formula & symmetry & system & functional & remark & result \\
\hline
S1 Se2 Y2 & Cmcm & neutral S vacancy, 30-atom cell & r²SCAN & - & average outward movement of the atoms coordinating the defect site 0.056 Å; largest atomic shift in the host crystal 0.089 Å \\
Ce1 N2 Sr1 & R3̄m & neutral Sr vacancy, 28-atom cell & PBEsol & - & average outward movement of the atoms coordinating the defect site 0.217 Å; largest atomic shift in the host crystal 0.226 Å \\
Ga1 Pd1 Rh1 & I4mm & neutral Pd antisite on the Ga site, 27-atom cell & r²SCAN & doubtful: the result may have an error that comes from the set-up or the analysis & average outward movement of the atoms coordinating the defect site 0.017 Å \\
C5 Nb2 Ti2 W1 & R3m & neutral C vacancy (next to 3 Nb and 3 Ti), 40-atom cell & r²SCAN & - & average outward movement of the atoms coordinating the defect site 0.079 Å; largest atomic shift in the host crystal 0.131 Å \\